Calculated properties

Task: estimate the SG4 result for a 2D sheet of BiNO4 in Aem2 (2-layer slab).
Answer: ionization potential 8.00 eV

Task: estimate the DFT-HSE06 result for a neutral Zr vacancy (site 1 of 3) in Zr5N2 in P-1 (28-atom cell).
Answer: density of states within about 0.4 eV of the Fermi level 0.551 states/eV per atom

Q: What does BEEF-vdW give for Sc7Ge2Te2(0 1 0) in Imm2 (20.6 Å slab) (remark: doubtful: it includes the strain energy of another functional's geometry)?
A: The surface energy is 1.44 J/m².

Task: estimate the PET-OMat-S (machine-learned potential) result for InAl2GaBP5 in Cm.
Answer: bulk modulus 80 GPa

Task: estimate the DFT-r2SCAN result for a neutral Ta vacancy (site 1 of 3) in Ti5Ta3C4 in Cm (24-atom cell).
Answer: mean outward shift of the defect site's first shell of neighbours 0.029 Å and largest shift of a host atom 0.093 Å

Q: What does rev-vdW-DF2 give for W2O3I4 in C2/m?
A: The volume is 25.9 Å³ per atom.

Task: estimate the WC result for substitutional As on the Se site (As_Se) in cesium calcium selenide (Cs2CaSe2) in C2/c (1 out of 12).
Answer: net spin moment of the cell 1 μB and largest spin moment on one atom 0.256 μB

Task: estimate the DFT-HSE06 result for Cs2InCrCl6 in Fm-3m (remark: not the ground state).
Answer: largest spin moment on one atom 2.921 μB

Task: estimate the optB86b-vdW+U+SOC result for substitutional Sb on the Hf site (Sb_Hf) (site 1 of 2) in hafnium titanium vanadium oxide (Hf2TiVO8) in Pmmm (1 out of 6).
Answer: density of states within about 0.4 eV of the Fermi level 0.323 states/eV per atom, net spin moment of the cell 4.054 μB, largest spin moment on one atom 1.304 μB and largest orbital moment on one atom, in size 0.046 μB

Q: What does DFT-HSE06 give for a neutral vacancy on the Ta sublattice (V_Ta) in Ta-Nb compound Ta4Nb in I4/m (25 atoms per supercell)?
A: The density of states within about 0.4 eV of the Fermi level is 1.075 states/eV per atom.

Task: estimate the DFT-r2SCAN result for Cd2Zn2S3Se in P3m1.
Answer: lattice constant a 4.022 Å and lattice constant c 13.28 Å

Q: What does LDA+U give for calcium vanadium oxide (Ca2V2O7) in C2/m?
A: The mean electron effective mass is 1.81 electron masses.